Computed values

When gaseous TaEt5 is calculated with PBE0-D3(BJ), the shortest Ta-C distance (centre to ligand) is 2.169 Å, the longest Ta-C distance (centre to ligand) is 2.182 Å, the intrinsic atomic orbital charge on the central Ta is 1.39 e and the Bader charge on the central Ta is 2.26 e.
When gaseous TaEtCl⁺ (triplet, rearranged, cation of: chloro(ethyl)tantalum) is calculated with ωB97X-D3(BJ), the shortest Ta-C distance is 2.070 Å and the Ta-Cl distance is 2.212 Å.